Computed values

With r2SCAN+D3(BJ)-ATM, we obtain for the (010) surface of Ta2NbAsP2 in Amm2 (14.9 Å film) a calculated band gap of 0.00 eV.
Calculations on P2Ru2Tb in #139 with GGA-PBEsol yield a calculated band gap of 0.00 eV.
With PBEsol+DMFT, we obtain for CoS3V(100) in #11 (5.8 Å film) a calculated band gap of 0.00 eV.
Calculations on a (110)-oriented slab of AuCa3Pd2 (about 7 Å thick, with Hg for the outermost Au) with HSE yield a calculated band gap of 0.00 eV.
Calculations on a (100)-oriented slab of LaOSn (about 10 Å thick (on the ordered crystal's own axes), with Gd for the outermost La) with PBEsol+U yield a calculated band gap of 0.00 eV.
With HSE, we obtain for CSi6Sn3(100) in #44 (7.8 Å film) a calculated band gap of 0.00 eV.
With LDA, we obtain for the (10-10) surface of CaCu2Si in R-3m (5.9 Å film) a calculated band gap of 0.00 eV.
With DD-r2SCANH, we obtain for MgPo in F-43m a calculated band gap of 2.40 eV.
With HSE, we obtain for Ru4ScSn3(100) in #139 (4.5 Å film) a calculated band gap of 0.00 eV.
Calculations on Y8FeSb3Te3Se in R-3m with r²SCAN yield a calculated band gap of 0.00 eV.
Calculations on the (10-10) surface of Y6AlTe2 in P-62m (14.2 Å film) with HISS yield a calculated band gap of 0.00 eV.
Calculations on a (11-20)-oriented slab of AgPt2 (about 12 Å thick ({110} on the underlying cubic axes), with Au for the outermost Ag) with HSE yield a calculated band gap of 0.00 eV.
With evGW@r2SCAN, we obtain for AsCaO8PSr2 in #160 a calculated band gap of 8.39 eV.
With evGW0@PBEsol, we obtain for ullmannite-type IrSbSe(001) in #198 (6.2 Å film) a calculated band gap of 0.87 eV.
With CAM-B3LYP, we obtain for W2MoS4Te2 in Cm a calculated band gap of 4.19 eV.
With HISS, we obtain for CoMg4 in #15 a calculated band gap of 0.00 eV.
With GGA-PBEsol, we obtain for SSeTlY(11-20) in #186 (6.0 Å film) a calculated band gap of 1.44 eV.
Calculations on BaCs2I4(100) in #12 (13.4 Å film) with HSE12 yield a calculated band gap of 4.98 eV.
Calculations on AuRbS2(100) in #127 (15.3 Å film) with HSE yield a calculated band gap of 1.89 eV.
Calculations on HfTiTaPd in P4mm with HSE yield a calculated band gap of 0.00 eV.
Calculations on BPd2 in #58 with rSCAN yield a calculated band gap of 0.00 eV.
With TASK, we obtain for Hg2MgTe3(010) in #44 (13.8 Å film) a calculated band gap of 1.56 eV.
Calculations on BiCuS2 in #166 with HSE yield a calculated band gap of 1.61 eV. As measured, BiCuS2 (Pnma) has a band gap of 1.65 eV (approximate value).
Calculations on K2PdCd2Cl8 in C2/m with EV93 yield a calculated band gap of 1.90 eV.